First-principles data

| Compound | System | Functional | Remark | Ga 1s BE shift (initial state only) vs. mean Ga BE of the defect-free film [eV] | Ga 1s binding energy shift in the initial-state approximation, relative to the same atom without the defect [eV] |
|---|---|---|---|---|---|
| amorphous In-Ga oxide (In:Ga = 1:5) | Ga atom (bonded to 4 O; 3.87 Å from the defect) at an O vacancy holding two H (charge 0; as two H on metals; the missing O was bonded to 3 Ga; nearest metals Ga at 1.9 Å, Ga at 2.0 Å, Ga at 2.1 Å, Ga at 3.7 Å and Ga at 3.9 Å) | DFT-r2SCAN | not checked against measurements; a learned potential made the glass; with the core hole its sign may differ | 0.45 | 0.01 |
| Ga2O3 (amorphous) | Ga atom (bonded to 4 O; 3.31 Å from the defect) at an O vacancy (charge +2; the missing O was bonded to 3 Ga; nearest metals Ga at 2.3 Å, Ga at 2.3 Å, Ga at 2.5 Å, Ga at 3.1 Å and Ga at 3.1 Å) | DFT-r2SCAN | not checked against measurements; a learned potential made the glass; without the cell's charged background, about 0.2 eV higher per unit of positive charge; with the core hole its sign may differ | 0.50 | 0.47 |
| non-crystalline In-Ga oxide of metal composition In:Ga = 2:1 | Ga atom (bonded to 5 O; 3.83 Å from the defect) (the lower in shift of 2 such) at interstitial H (charge -1; as H on metal; nearest metals Ga at 1.8 Å, In at 1.9 Å, Ga at 2.5 Å, Ga at 2.9 Å and Ga at 3.1 Å) | DFT-r2SCAN | not checked against measurements; a learned potential made the glass; usually not the lowest form at this charge; without the cell's charged background, about 0.2 eV higher per unit of positive charge; with the core hole its sign may differ | -0.12 | 0.01 |
| amorphous In-Ga-Zn oxide (In:Ga:Zn = 1:4:1) | Ga atom (bonded to 5 O; 2.49 Å from the defect) at interstitial H (charge -1; as a hydroxyl; nearest metals Ga at 2.5 Å, Zn at 2.7 Å, In at 2.7 Å, Ga at 3.0 Å and In at 3.0 Å) | DFT-r2SCAN | not checked against measurements; a learned potential made the glass; it may ionize in a larger cell; metals trap two of the electrons, and in HSE06 such forms are almost never as stable as charge +1; includes a lasting rearrangement of the glass; without the cell's charged background, about 0.2 eV higher per unit of positive charge; with the core hole its sign may differ | 0.27 | -0.07 |
| amorphous Ga-Zn oxide (Ga:Zn = 2:1) | Ga atom (bonded to 4 O; 3.69 Å from the defect) at an O vacancy holding two H (charge 0; as two H on metals; the missing O was bonded to 2 Ga and 1 Zn; nearest metals Ga at 1.7 Å, Ga at 1.9 Å, Zn at 2.0 Å, Zn at 3.0 Å and Ga at 3.1 Å) | DFT-r2SCAN | not checked against measurements; a learned potential made the glass; with the core hole its sign may differ | -0.15 | 0.04 |
| non-crystalline Ga-Zn oxide of metal composition Ga:Zn = 1:1 | Ga atom (bonded to 4 O; 3.52 Å from the defect) at an O vacancy (charge +2; the missing O was bonded to 2 Ga and 1 Zn; nearest metals Zn at 2.5 Å, Ga at 2.9 Å, Ga at 2.9 Å, Zn at 2.9 Å and Ga at 3.1 Å) | DFT-r2SCAN | not checked against measurements; a learned potential made the glass; includes a lasting rearrangement of the glass; without the cell's charged background, about 0.2 eV higher per unit of positive charge; with the core hole its sign may differ | -0.22 | -0.45 |
| non-crystalline Ga-Zn oxide of metal composition Ga:Zn = 5:1 | Ga atom (bonded to 4 O; 3.46 Å from the defect) at an O vacancy holding one H (charge +1; as H on metal; the missing O was bonded to 3 Ga; nearest metals Ga at 1.7 Å, Ga at 1.8 Å, Ga at 2.6 Å, Ga at 3.3 Å and Ga at 3.4 Å) | DFT-r2SCAN | not checked against measurements; a learned potential made the glass; includes a lasting rearrangement of the glass; without the cell's charged background, about 0.2 eV higher per unit of positive charge; with the core hole its sign may differ | 0.39 | -0.01 |
| amorphous InGaZnO_x (In/Ga/Zn molar ratio 1/3/6) | Ga atom (bonded to 5 O; 3.46 Å from the defect) at an O vacancy (charge 0; the missing O was bonded to 4 Zn; nearest metals Zn at 1.6 Å, Zn at 1.8 Å, Zn at 1.9 Å, Zn at 2.6 Å and Ga at 3.5 Å) | DFT-r2SCAN | not checked against measurements; a learned potential made the glass; with the core hole its sign may differ | -0.16 | 0.05 |